Calculated properties

- (0001) face of beta-Si3N4 carrying 6.0 OH sites and 6.0 NH sites per nm², band of the Si-O stretch of OH bonded to Si (one mode per cell) at the reacting site after the step O-H* + SiMe3(NMe2) → O-SiMe3* + HNMe2, A_cell = 1.5 nm²: DFT-PBEsol (remark: not checked against measurements; the product may have lower forms; rough, from few k-points) IIR per cell (in-plane, x + y) 210 km/mol